Simulation summary

formula & symmetry & functional & second-order elastic constant C$_{33}$ [GPa] & second-order elastic constant C$_{44}$ [GPa] & ν$_H$ & polycrystalline longitudinal elastic wave velocity v$_l$ [km/s] & transverse elastic wave velocity in the polycrystal [km/s] & elastic-constant Debye temperature T$_D$ [K] & experimental value \\
\hline
NbMo$_4$ & #166 & GGA-PBEsol & 390.9 & 137.2 & 0.303 & 6.448 & 3.428 & 455.4 & Nb0.2Mo0.8 (alloy, bcc, Im-3m): Debye temperature = 461 K (calorimetric) \\